Task: estimate the HSE06 hybrid DFT result for Ca4GeTe2S3 in #5.
Answer: onset of the high-absorption region (α ≥ 10/μm) 3.364 eV, power reflection coefficient at 589 nm 20.53 %, index of refraction at 589 nm 2.657, optical constant k at λ = 589 nm 0.000, index of refraction at 193 nm 2.067 and optical constant k at λ = 193 nm 1.783

Q: What does BLYP+D3(BJ) give for the (111) surface of Cs2PoI6 in Fm-3m (20.3 Å film)?
A: The CBM depth below vacuum is 4.0 eV.